formula  symmetry  case  theory  remark  directional harmonic mean hole mass ⟨1/mh*⟩⁻¹ [m_0]
Hf4ZrSe10  C2/m  sheet, 1 layer  r²SCAN+D3(BJ)  doubtful  0.196